1. NiAgCu2 (space group I4/mmm): DFT-LDA N(E) within ~0.4 eV of EF 0.654 states/eV per atom
2. rhombohedral Pd2Zn3 (space group No. 166), mercury-for-zinc substitution (Hg_Zn) (next to 6 Pd and 8 Zn), site fraction 1/21: AM05 (remark: doubtful) N(E) within ~0.4 eV of EF 0.227 states/eV per atom
3. Ag5Cu6Al (space group Cm), neutral Ag-on-Cu antisite (site 1 of 6), 36-atom cell: r2SCAN meta-GGA (remark: doubtful) N(E) within ~0.4 eV of EF 0.260 states/eV per atom
4. Ti6Sn2O (space group P-3m1), neutral Sn interstitial, 27-atom cell: DFT-LDA N(E) within ~0.4 eV of EF 0.910 states/eV per atom
5. rhombohedral Sb3Se2 (space group No. 166), iodine-for-selenium substitution (I_Se), site fraction 1/14: r2SCAN+rVV10 N(E) within ~0.4 eV of EF 0.453 states/eV per atom
6. trigonal Li2UN2 (space group No. 164), neutral lithium on the uranium site (Li_U), cell size N_atoms = 30: r2SCAN meta-GGA N(E) within ~0.4 eV of EF 0.284 states/eV per atom, spin polarisation near the Fermi level 98.96 %, total spin moment ms of the cell 7 μB, highest spin magnetic moment among all atomic sites 1.856 μB
7. rhombohedral InB4N4P (space group No. 160): DFT (PBEsol) N(E) within ~0.4 eV of EF 0.148 states/eV per atom, GH 111.3 GPa, isotropic Young's modulus in the Voigt–Reuss–Hill (VRH) scheme 286.3 GPa, elastic stiffness coefficient c11 331.8 GPa, elastic stiffness coefficient c12 133.3 GPa, elastic stiffness coefficient c13 166.9 GPa
8. hexagonal PdAg (space group No. 187): HSE06 hybrid DFT N(E) within ~0.4 eV of EF 0.337 states/eV per atom
9. tetragonal VCoPt14 (space group No. 123), neutral platinum vacancy (Vac_Pt) (site 2 of 5), cell size N_atoms = 32: DFT (PBEsol) N(E) within ~0.4 eV of EF 1.252 states/eV per atom, spin polarisation near the Fermi level -4.91 %, highest spin magnetic moment among all atomic sites 2.041 μB
10. BaNi2Ge (space group P63/mmc): DFT (PBEsol) N(E) within ~0.4 eV of EF 0.710 states/eV per atom
11. hexagonal chromium phosphide (space group No. 187): LAK N(E) within ~0.4 eV of EF 0.490 states/eV per atom
12. rhombohedral La3Y5S8 (space group No. 166), neutral lanthanum vacancy (V_La), cell size N_atoms = 32: HSE06 hybrid DFT N(E) within ~0.4 eV of EF 0.352 states/eV per atom